Simulation summary

bare Ru(0001), reaction Ru(chd)(CO)3 → C9H7O3Ru* + H* (by C-H scission; Ru(chd)(CO)3 = tricarbonyl(1,3-cyclohexadiene)ruthenium) at a full inhibitor layer of 3-hexyne (bound by hexyne → C6H9* + ½ H2; 3.2 per nm²), 1.57 nm² cell, gas at 10 Pa by transition-state theory on r2SCAN+rVV10 (remark: not checked against measurements; a product has no bond to the surface, and might desorb; an unconfirmed saddle; assumes that the H is carried off; the inhibitors move aside, over an unknown barrier; with estimated vibrations) -> log10 of the net rate per site in s⁻¹ at 150 °C, ignoring competing reactions -20.3, log10 of the net rate per site in s⁻¹ at 250 °C, ignoring competing reactions -17.2, log10 of the net rate per site in s⁻¹ at 350 °C, ignoring competing reactions -15.0
In-Zn-O in the amorphous phase (In:Zn at. ratio 1:1), O atom (bonded to 2 In and 2 Zn; 2.62 Å from the defect) at an O vacancy (charge +2; the missing O was bonded to 2 In and 2 Zn; nearest metals Zn at 2.3 Å, In at 2.5 Å, In at 2.7 Å, Zn at 3.1 Å and Zn at 3.2 Å) by HSE06 on r2SCAN geometries (remark: such values missed their lab check; a learned potential made the glass) -> ¹⁷O NMR quadrupolar coupling parameter C_Q 3.38 MHz
an isolated pair of neutral N and Zr atoms, lowest electronic state found, relative to the separate atoms by scalar-relativistic r2SCAN (remark: not checked against measurements; r2SCAN's free Zr atom has a configuration that isn't the lowest in CCSD(T)) -> interaction energy ΔE_int at 0.8 Å 115.5 eV, interaction energy ΔE_int at 0.9 Å 64.77 eV, interaction energy ΔE_int at 1 Å 35.06 eV, interaction energy ΔE_int at 1.1 Å 17.47 eV, interaction energy ΔE_int at 1.2 Å 7.097 eV, interaction energy ΔE_int at 1.3 Å 0.923 eV
unsupported (100) nanosheet comprising 6 cationic layers of antipolar Pbca-HfO₂, indexed on a 10.0 × 5.2 × 5.0 Å cell, at +3% biaxial strain, bare by r2SCAN+rVV10 (remark: not checked against measurements; it may have no barrier to the lower form; only metastable) -> surface excess stress parallel to the cell edge of length 5.19 Å (positive values indicate tension) -2.85 N/m, in-plane surface stress normal to the 5.19 Å lattice vector (positive = tensile) -0.56 N/m, magnitude of the surface stress f_xy (x along the 5.19 Å cell edge) 0.00 N/m
amorphous Si3N4 with 4.3 NH2 and 4.3 NH per nm², reaction N-H* + Hf(NMe2)4 → N-Hf(NMe2)3* + HNMe2 (Hf(NMe2)4 = tetrakis(dimethylamido)hafnium) at a full inhibitor layer of pivalic acid (bound by tBuCOOH + NH2* → C5H9O2* + NH3; 3.4 per nm²), less one molecule per cell,, 1.16 nm² cell, gas at 10 Pa by transition-state theory on ωB97M-V//r2SCAN+rVV10 (remark: not checked against measurements; its edge-sharing tetrahedra may be unusually reactive; one patch of a glass that a learned potential made; the slab has a lower form; with estimated vibrations) -> log10 of the net rate per site in s⁻¹ at 150 °C, ignoring competing reactions -24.8, log10 of the net rate per site in s⁻¹ at 250 °C, ignoring competing reactions -21.3, log10 of the net rate per site in s⁻¹ at 350 °C, ignoring competing reactions -19.0
gaseous BBr3(NCMe), NCMe: acetonitrile by PBE0-D3(BJ) -> central-atom-to-ligand B-Br distance 1.991 Å, central-atom-to-ligand B-N distance 1.543 Å, IAO charge on the central B -0.01 e, QTAIM charge on the central B 1.67 e
non-crystalline InGaZnO₄, Ga atom (bonded to 4 O; 3.63 Å from the defect) at interstitial H (charge -1; as H on metal; nearest metals In at 1.7 Å, Ga at 1.9 Å, Ga at 2.9 Å, In at 3.4 Å and In at 3.5 Å) by r²SCAN (remark: such values missed their lab check; a learned potential made the glass; usually not the lowest form at this charge) -> gallium-71 quadrupolar coupling C_Q 16.0 MHz, EFG asymmetry parameter η 0.47
pristine α-Al₂O₃(0001), Cl atom (bonded to Al of the surface) of reacted BCl3 (split into BCl2 (on Al and O) and Cl (on Al)), coverage 0.73 per nm² by r2SCAN ΔSCF on r2SCAN+rVV10 geometries (remark: not checked against measurements; other products may be lower) -> ΔBE(Cl 2p3/2) vs. Cl bonded to B in BCl₃(g) -3.59 eV, initial-state Cl 2p3/2 chemical shift referenced to B-bonded Cl in the free BCl₃ molecule -2.71 eV, final-state contribution to the Cl 2p3/2 core-level shift relative to Cl bonded to B in gas-phase BCl₃ -0.88 eV
bimolecular gas-phase exchange SiBr₄ + Si₂H₆ → SiHBr₃ + SiH₃SiH₂Br by ωB97X-D3(BJ) -> ΔS of reaction at 1 bar and 298 K 31.5 J/(mol K), ΔZPVE from reactants to products 3.9 kJ mol⁻¹
atomic F adsorbed on α-cristobalite SiO2(101) with 4.9 F per nm², coverage 0.61 per nm² by ωB97M-V//r2SCAN+rVV10 (remark: not checked against measurements; a bond of the surface opens) -> adsorption energy (negative if bound) -0.82 eV, E_ads (vs. ½ F₂) 0.00 eV
(2×1)-reconstructed Si(100) surface with each dimer atom capped by a single H, band of the bend of SiH bonded to three Si (2 modes per cell) at the reacting site after the step Si-H* + HfBr4 → Si-HfBr3* + HBr, 1.2 nm² cell by r2SCAN+rVV10 (remark: not checked against measurements; this method's intensities are noisy on Si and Ge, and weak ones by twofold or more; the product may have lower forms) -> surface-normal component of the infrared intensity per cell 0.3 km/mol
polar orthorhombic (Pca21) HfO2 with Zr on 25% of the cation sites, with the dopants filling adjacent cation planes in turn, normal to the polar phase's a axis, stress-free, Hf24Zr8O64 cell, uniform polarization reversal with oxygen crossing the cation planes, through Pbcm by r2SCAN+rVV10 -> saddle-point volume per cation site 32.45 Å3, theoretical bandgap energy (at the transition state) 4.7 eV
[TiO(NO₃)(OH)(H₂O)₃] in aqueous solution, octahedral, singlet, ligand bound by 1 O; ligand, in any protonation state: nitrate by ωB97M-V/SMD//B3LYP-D4 with 12 explicit outer waters -> total charge on the outer waters from IAO population analysis 0.19 e
reaction Ti(N(CH3)2)CpN* → TiCpN* + N(CH3)2* on N/Ti-terminated TiN(100) by harmonic transition-state theory on optB88-vdW//rev-vdW-DF2 (remark: the same calculation in rev-vdW-DF2 missed its lab check on barriers) -> base-10 logarithm of the forward reaction rate constant in s⁻¹ at 200 °C -4.5, base-10 logarithm of the forward reaction rate constant in s⁻¹ at 300 °C -1.4, base-10 logarithm of the forward reaction rate constant in s⁻¹ at 400 °C 0.8, 300 °C reverse rate constant per site at unit coverages, log10(k/s⁻¹) 8.3
non-crystalline Ga₂O₃, O atom (bonded to 4 Ga at 1.94 to 2.06 Å), defect-free, quenched sample 2 by HSE06 on r2SCAN geometries (remark: such values missed their lab check; a learned potential made the glass) -> ¹⁷O NMR quadrupolar coupling parameter C_Q -2.02 MHz
the aqueous cleavage of the Si-Si bond of SiH-Si under the dimer of a nine-atom cage cut from Si(100) and capped with H (a cluster model of silicon) by HF2⁻, 3 further explicit waters, etchant at 1 mol/L, direct path with no adduct by ωB97M-V/SMD//B3LYP-D4 (remark: this method missed its lab check; the change with temperature is unreliable; a lower path may exist) -> largest free energy barrier at 80 °C measured from the reactants or any preceding minimum 117.4 kJ mol⁻¹, common logarithm of the transition-state theory (TST) rate per bond per second in 1 molar etchant at 80 °C -4.5
Ge-I, Naᵢ center, charge +1 by r2SCAN + T-matrix (remark: not checked against measurements) -> resonant frequency of phonon–defect scattering 4.9 THz
cluster of 2 Ni atoms on a MoS₂ monolayer, lowest form found, unreacted with the surface by HSE06+D3(BJ)//r2SCAN+rVV10 (remark: the same calculation in r2SCAN+rVV10 missed its lab check; the program warned about an electronic state) -> E_b = [n E_adatom/slab − E_cluster/slab − (n − 1) E_slab]/n 0.02 eV, energy cost of splitting off one atom as an isolated adatom 0.04 eV, average energy per atom needed to remove all atoms of the cluster from the surface to vacuum as free atoms 2.44 eV
free pair of neutral copper and barium atoms, lowest electronic state found, spin-unrestricted by scalar-relativistic r2SCAN -> number of unpaired electrons (n_α − n_β) at r = 1.3 Å 1, number of unpaired electrons (n_α − n_β) at r = 1.4 Å 1, number of unpaired electrons (n_α − n_β) at r = 1.5 Å 1, number of unpaired electrons (n_α − n_β) at r = 1.6 Å 1, number of unpaired electrons (n_α − n_β) at r = 1.8 Å 1, number of unpaired electrons (n_α − n_β) at r = 2 Å 1
one excess H2O in molecular or dissociated (2 OH) form in a-InGaZnO (In/Ga/Zn = 1/1/2) by HSE06 (relaxed in HSE06) (remark: a learned potential made the glass; not checked against measurements, and a related check on crystals missed) -> standard deviation over sites beside voids of the energy as two hydroxyls less that as the whole molecule 0.32 eV
hydrolysis of the Si–H bond of the silicon cluster model Si(SiH₃)F₂-H in water, 3 further explicit waters, in pure water, associative path by B3LYP-D4/C-PCM (remark: this method missed its lab check) -> Gibbs free energy at 25 °C of the upper point relative to the lower point (points taken from the ωB97M-V barrier) 68.6 kJ mol⁻¹
the aqueous equilibrium [ZrCl(H2O)7]³⁺ + Cl⁻ ⇌ [ZrCl2(H2O)6]²⁺ + H2O by ωB97M-V/SMD//B3LYP-D4 with 12 explicit outer waters plus a DLPNO-CCSD(T) correction found without them (remark: the same calculation in ωB97M-V/SMD missed its lab check; the method's mean absolute error on like measurements is 2.3 log units) -> lg K for complex formation at 25 °C -3.4
gas-phase dissociative ionization e⁻ + WCp(NO) → WCp⁺ + NO + 2 e⁻ by ωB97M-V//ωB97X-D3(BJ) (remark: not checked against measurements; a ground state's spin is unsure; spin-contaminated) -> thermochemical reaction threshold ΔE(0 K) 9.84 eV
free pair of neutral vanadium and lead atoms, lowest electronic state found, spin-unrestricted by scalar-relativistic r2SCAN (remark: spin-contaminated, so the true ground state's may differ) -> number of unpaired electrons (n_α − n_β) at r = 2 Å 3, number of unpaired electrons (n_α − n_β) at r = 2.2 Å 3